Simulation summary

Within rev-vdW-DF2, SiH3SiH2SiH2 adsorbed on Si-terminated CoSi2(111) precovered with 5.4 Co per nm² (1.12 nm² cell) (remark: an adsorbate has partly split) is found to have a shortest Si–Co bond length between adsorbate and surface of 2.21 Å, a minimum Si(ads)-Si(surf) bond distance of 2.73 Å, a shortest H–Co bond length between adsorbate and surface of 1.52 Å, a longest Si-H bond length in the adsorbate of 1.83 Å and a length of the longest Si-Si bond within the adsorbed species of 2.86 Å.